Computed values

crystal  symmetry  system  theory  result
SiGe  Imm2  -0.8% uniaxial strain along [100]  DFT-PBEsol  calculated min. direct gap 0.300 eV
ordered Sn0.5Ge0.25Si0.25  Cm, monoclinic  -  DFT-PBEsol  formation energy per atom 0.1 eV per atom